orthorhombic LaBa2O3 (space group Immm, #71) by DFT (r2SCAN) -> r2SCAN electron-phonon resistivity at 300 K in the lowest-resistivity direction, including any SOC correction 29.83 μΩ cm